Compound & Symmetry & Case & Functional & Remark & net spin moment [Bohr magnetons per atom] \\
\hline
La2Mn2O5 & Pbam, orthorhombic & +1.5% shear strain between [001] and [010] & PBEsol & - & 0.80 \\
CoCuSn & I4mm, tetragonal & at 8 GPa & PBEsol+SOC & - & 0.21 \\
gamma-manganese sulfide & P6_3mc, hexagonal & spins 90° spiral & HSE06 & - & 0.00 \\
Ba4TiRu3O12 & R-3m, rhombohedral & at 7.5 GPa & r2SCAN+SOC & - & 0.20 \\
FeMn3Ni3 & R3m & on the lattice of FePt3Ni3 & r2SCAN & - & 2.24 \\
Rb2MnH4 & I4/mmm & - & BEEF-vdW & not the ground state; doubtful: it relaxed to a cell whose proportions differ from the given one's by over 8% & 0.71 \\
NbAu2Co & P4/mmm & on the lattice of NbIr2Co & SCAN+rVV10 & - & 0.51 \\
Fe2Sb3 & R-3c & - & LDA & - & 0.06 \\
NaCl-type plutonium monobismuthide & - & - & PBEsol+SOC & - & 2.38 \\
TiVO4 & Pmn21 & - & r2SCAN & - & 0.17 \\
MnFe4Ni3 & C2, monoclinic & - & r2SCAN & - & 2.13 \\
lithium iron(III) oxide & I4_1/amd, tetragonal & spins up-down-up-down & PBEsol & - & 0.00 \\